Simulation summary

Calculations on Sb substituting for Sn in GeSiCSn (R3m) (1 in 7) with r²SCAN (remark: doubtful: it includes the strain energy of another functional's geometry) yield an energy of substitution of 1.44 eV.
Calculations on In substituting for Si (site 2 of 2) in 4H-SiC (P63mc) (1 in 16) with PBE (remark: doubtful) yield an energy of substitution of 4.43 eV.
With PBE+D3(BJ), we obtain for a P(Se) center (site 4 of 7) in ordered HfSe₁.₇₅Te₀.₂₅ (Pm, no. 6) (1 out of 14) an energy of substitution of 1.70 eV.
Calculations on a Ti(Nb) center in HfTaNbC₃ (P3m1, no. 156) (1 out of 4) with PET-OMat-S (machine-learned potential) yield an energy of substitution of -0.76 eV.
Calculations on a Hf(Ti) center in TiTa₂NbC₄ (R3m, no. 160) (1 out of 4) with PET-MAD-S 1.6 (machine-learned potential) yield an energy of substitution of -0.06 eV.
With LDA, we obtain for Hg substituting for Ga (site 3 of 5) in Ga5PAs4 (Cm) (1 in 15) (remark: doubtful: it includes the strain energy of another functional's geometry) an energy of substitution of 1.36 eV.
With r²SCAN, we obtain for an In(Zr) center in ordered Hf₀.₇₅Zr₀.₂₅O₂ (P4̄2m, no. 111) (1 out of 4) an energy of substitution of 8.25 eV.
Calculations on Sb substituting for Te (site 2 of 4) in WMo3Te8 (P-6m2) (1 in 24) with PET-OMat-S (machine-learned potential) (remark: doubtful: it includes the strain energy of another functional's geometry) yield an energy of substitution of 0.96 eV.
With PBE, we obtain for a Mg(Ag) center in chalcopyrite AgInS₂ (1 out of 8) an energy of substitution of -1.60 eV.
With r²SCAN, we obtain for a Ta(Ir) center (site 1 of 2) in RuIr₃O₈ (Cmmm, no. 65) (1 out of 6) (remark: doubtful) an energy of substitution of -6.46 eV.
Calculations on P substituting for C (site 3 of 6) in TaSiC2 (P3m1) (1 in 18) with PET-OMAD-S (machine-learned potential) yield an energy of substitution of 0.48 eV.
Calculations on a P(S) center (site 1 of 3) in ordered CdS₀.₅Se₀.₅ (P1, no. 1) (1 out of 6) with SevenNet-l3i5 (machine-learned potential) yield an energy of substitution of 1.58 eV.
Calculations on Bi substituting for Sn in SnGe2O6 (C2/c) (1 in 4) with RPBE (remark: doubtful: it includes the strain energy of another functional's geometry) yield an energy of substitution of 1.93 eV.
With PET-OMat-S (machine-learned potential), we obtain for a Sb(Ta) center in ZrTaNb₂N₄ (P3m1, no. 156) (1 out of 4) an energy of substitution of 5.71 eV.
With optB86b-vdW, we obtain for an As(S) center (site 3 of 3) in ordered MoS₁.₅Se₀.₅ (P3m1, no. 156) (1 out of 12) (remark: doubtful: it includes the strain energy of another functional's geometry) an energy of substitution of 1.96 eV.
With LDA, we obtain for a Sb(Se) center in MoSeTe (P6̄m2, no. 187) (1 out of 8) (remark: doubtful: it includes the strain energy of another functional's geometry) an energy of substitution of 1.63 eV.